Calculated properties

Crystal  Space group  System  Method  Remark  Surface energy [J/m2]
Ti2CN  P4/mmm  (110) surface, 12.9 Å film  r2SCAN  -  1.59
Pr2O2Se  P-3m1  (11-20) face, 3.9 Å film  PBEsol  -  0.86
Mn3Ir  P6_3/mmc  (10-10) face, 8.9 Å film  RPBE  doubtful  2.48
GaBAs2  R3m  (11-20) face, 5.5 Å film  SevenNet-0 (machine-learned potential)  -  0.40
Hg2ZnSeTe2  I-4m2  (1 0 0) face, 9.0 Å film  PBE  -  0.14
TaWMo  I4mm  (1 0 0) face, 7.9 Å film  PBEsol  -  3.95
CSi3  P3m1  (11-20) face, 5.1 Å film  PBEsol  -  1.05
Na2ThF6  P-62m  (10-10) face, 5.2 Å film  PBEsol  -  0.30
CaMg2Bi2  P-3m1  (11-20) face, 9.6 Å film  WC  doubtful: it includes the strain energy of another functional's geometry  0.59
β-FeB  Pnma  (001) surface, 9.9 Å film  PBEsol  -  3.30
TiRuNiAl  P4mm  (1 1 0) face, 6.5 Å film  PBE  -  1.88
zincblende ZnS  F-43m  (1 1 0) face, 5.7 Å film  PBEsol  -  0.57
3R-CuInO2  -  (10-10) face, 6.8 Å film  PET-MAD-S 1.6+D3(BJ) (machine-learned potential)  -  1.71
CoCu3  P4/mmm  (1 1 0) face, 3.5 Å film  MEAM (force field)  -  1.47
SnTiO4  I4_1md  (1 1 0) face, 9.5 Å film  PET-OMAD-S (machine-learned potential)  -  1.00
In2GaSb3  P3m1  (11-20) face, 6.8 Å film  PBE  doubtful: it includes the strain energy of another functional's geometry  0.40
baddeleyite-type NbNO  P21/c  (010) surface, 7.5 Å film  r2SCAN  doubtful: it includes the strain energy of another functional's geometry  3.02
HfWC  P3m1  (11-20) face, 7.7 Å film  SevenNet-0 (machine-learned potential)  -  2.44
Ru2GeSi  P2_1  (1 0 0) face, 4.8 Å film  PET-OMat-S (machine-learned potential)  -  1.72
CoNiCu  Imm2  (1 0 0) face, 4.9 Å film  PBEsol  -  2.46
NaCrSe2  R-3m  (11-20) face, 5.7 Å film  SevenNet-0 (machine-learned potential)  -  0.56
B2 HfOs  -  (1 1 0) face, 11.4 Å film  PBE  doubtful: it includes the strain energy of another functional's geometry  2.57
G-phase MnAl12  -  (0 0 1) face, 3.7 Å film  PBEsol  -  1.30
Ti4C3N  R-3m  (11-20) face, 4.5 Å film  PBEsol  -  3.88
KAlTe2  I4/mcm  (1 0 1) face, 10.7 Å film  LDA  doubtful: it includes the strain energy of another functional's geometry  0.47
K2BiSbTe4  C2/m  (0 1 0) face, 11.2 Å film  PBE  doubtful: it includes the strain energy of another functional's geometry  0.37
Ir2GaPb  P-6m2  (11-20) face, 3.9 Å film  PBE  -  0.80
Au3Cu  Pm-3m  (111) surface, 11.5 Å film  EAM (force field)  -  1.27
SiGeO4  Cmmm  (1 0 0) face, 12.3 Å film  PW91  doubtful: it includes the strain energy of another functional's geometry  1.01
LaCo2As2  I4/mmm  (1 0 1) face, 3.8 Å film  rSCAN  doubtful: it includes the strain energy of another functional's geometry  1.08
AuAg3  C2/m  (0 0 1) face, 9.8 Å film  LDA  -  1.33
rocksalt ZnO  -  (0 0 1) face, 6.4 Å film  PBE  -  0.60